{"compound": "Sb2SeTe2", "system": "sheet", "method": "LDA", "remark": "without LO-TO splitting", "top optical phonon [cm⁻¹]": 189}
{"compound": "CsCuH4SO5", "space_group": "Cm", "method": "PBEsol+D3(BJ)", "remark": "doubtful: it includes the strain energy of another functional's geometry", "energy of formation [eV per atom]": -1.23}